DFT results

According to r²SCAN+U+rVV10 shifted to the HSE06 gap, Sn2VF6 [C2/m] has a refractive index at 589 nm (at 24° from a) of 1.87, a refractive index at 589 nm (at 12° from c) of 1.94 and a refractive index at 589 nm (along b) of 1.96.
According to r²SCAN shifted to the HSE06 gap, Na2TlBO3 [Pmmn] has a refractive index at 589 nm (along a) of 2.03, a refractive index at 589 nm (along b) of 1.97 and a refractive index at 589 nm (along c) of 1.96.
At the r²SCAN+rVV10 shifted to the HSE06 gap level, I6 In1 Na2 Pu1 [R3] shows a refractive index at 589 nm (across c) of 2.25 and a refractive index at 589 nm (along c) of 2.30.
At the r²SCAN shifted to the HSE06 gap level, K3ScPu2O9 [P-3m1] shows a refractive index at 589 nm (across c) of 2.36 and a refractive index at 589 nm (along c) of 2.38.
At the r²SCAN shifted to the HSE06 gap level, silver metavanadate [R-3] shows a refractive index at 589 nm (across c) of 2.97 and a refractive index at 589 nm (along c) of 2.70.
At the r²SCAN+U shifted to the HSE06 gap level, Cr3 Mn3 O8 [C2/m] shows a refractive index at 589 nm (at 22° from a) of 2.13, a refractive index at 589 nm (along b) of 2.18 and a refractive index at 589 nm (at 12° from c) of 2.21.
According to r²SCAN shifted to the HSE06 gap, Cd1 Mg1 S2 [Pmn21] has a refractive index at 589 nm (along a) of 2.30, a refractive index at 589 nm (along b) of 2.40 and a refractive index at 589 nm (along c) of 2.40.
At the r²SCAN shifted to the HSE06 gap with spin–orbit coupling level, Cl8 Mg3 Tl2 [C2/m] shows a refractive index at 589 nm (along b) of 1.80, a refractive index at 589 nm (along c) of 1.81 and a refractive index at 589 nm (perpendicular to the bc plane) of 1.87.
According to r²SCAN shifted to the HSE06 gap, CsMoO2F3 [Imma] has a refractive index at 589 nm (along a) of 1.84, a refractive index at 589 nm (along b) of 1.60 and a refractive index at 589 nm (along c) of 1.70.
At the r²SCAN+U shifted to the HSE06 gap level, Cr1 O3 V1 [P1] shows a refractive index at 589 nm (nearly perpendicular to the ac plane) of 2.41, a refractive index at 589 nm (at 15° from a) of 2.48 and a refractive index at 589 nm (at 15° from c) of 2.49.
According to r²SCAN shifted to the HSE06 gap with spin–orbit coupling, K1 Rh1 Te2 [R-3m] has a refractive index at 589 nm (across c) of 4.45 and a refractive index at 589 nm (along c) of 2.98.
According to r²SCAN+rVV10 shifted to the HSE06 gap, C10H12N2O6S2 [P21/c] has a refractive index at 589 nm (along b) of 1.69, a refractive index at 589 nm (at 27° from a) of 1.94 and a refractive index at 589 nm (at 24° from c) of 2.05.